Computed values

NaGaBr2Cl2 (Fmm2) by r²SCAN -> magnetic moment 0.00 μB per atom
monoclinic Cd$_{2}$MnUO$_{6}$ (C2/c, no. 15) by r²SCAN+U (remark: the magnetic order is undecided) -> magnetic moment 0.50 μB per atom
tetragonal RbTlTe$_{2}$ (I4/mcm, no. 140) by HSEsol -> magnetic moment 0.00 μB per atom
NaGdHg2O4 (C2/c) by r²SCAN -> magnetic moment 0.00 μB per atom
BSe (R-3m) by r²SCAN+rVV10 -> magnetic moment 0.00 μB per atom
tetragonal NbSiAs (P4/nmm, no. 129) by GGA-PBE -> magnetic moment 0.00 μB per atom
orthorhombic Y$_{7}$Ir$_{5}$Te$_{8}$ (Amm2, no. 38) by r²SCAN+rVV10 -> magnetic moment 0.00 μB per atom
tetragonal Zr$_{6}$CoPd$_{2}$ (I4/mcm, no. 140) by r²SCAN -> magnetic moment 0.00 μB per atom